Calculated properties

| Compound | Symmetry | Theory | Average nearest-neighbor distance at the 5-coordinate Re site [angstrom] |
|---|---|---|---|
| monoclinic C₁₀O₁₀Re₂ | C2/c | r2SCAN+rVV10 | 1.977 |